| Crystal | Space group | Functional | Magnetic moment [μB per atom] |
|---|---|---|---|
| F1 I6 Na4 Ni1 | Cm, #8 | r²SCAN+U+rVV10 | 0.00 |